Calculated properties

Q: What does a mean-field microkinetic model on RPBE//rev-vdW-DF2 (worse than guessing on published processes) give for thermal ALD of Ru on Ru(0001) from [RuCl2(CO)3]2, then HCHO (doses: 10 Pa for 2 s then 100 Pa for 10 s, with 5 s purges) (remark: this model missed its lab check; the model has no sink for the precursor's carbon, so any that stays limits growth; no sign that the precursor is stable)?
A: The upper edge of the ALD window within the scanned range of 50 to 400 °C is 350 °C.

Task: estimate the a mean-field microkinetic model on r2SCAN+rVV10//rev-vdW-DF2 (worse than guessing on published processes) result for thermal ALD of Rh on Rh(111) using Rh(Me-amd)(CO)₂ and N₂H₄ (doses: 10 Pa for 2 s then 100 Pa for 10 s, with 5 s purges, Me-amd: N,N'-dimethylacetamidinate) (remark: this model missed its lab check; the model has no sink for the precursor's carbon, so any that stays limits growth; no sign that the precursor is stable; the slab's lower magnetic state isn't used; near this end, the cycles swing, perhaps falsely, and their mean is taken).
Answer: upper edge of the ALD window within the scanned range of 50 to 400 °C 300 °C

Task: estimate the a mean-field microkinetic model on optB88-vdW//rev-vdW-DF2 (worse than guessing on published processes) result for thermal ALD of Ir on Ir(111) using Ir(Me-amd)(CO)₂ and O₃ (doses: 10 Pa for 2 s then 100 Pa for 10 s, with 5 s purges, Me-amd: N,N'-dimethylacetamidinate) (remark: this model missed its lab check; the model has no sink for the precursor's carbon, so any that stays limits growth; no sign that the precursor is stable; saturation is unsure, as dense layers rebuild the surface).
Answer: upper edge of the ALD window within the scanned range of 50 to 400 °C 275 °C

Q: What does a mean-field microkinetic model on optB88-vdW//rev-vdW-DF2 (worse than guessing on published processes) give for thermal atomic layer deposition of molybdenum on Mo(110) from alternating pulses of CpMo(CO)3H and O₂ (doses: 10 Pa for 2 s then 100 Pa for 10 s, with 5 s purges) (remark: this model missed its lab check; the model has no sink for the precursor's carbon, so any that stays limits growth; no sign that the precursor is stable; saturation is unsure, as dense layers rebuild the surface)?
A: The upper edge of the ALD window within the scanned range of 50 to 400 °C is 400 °C.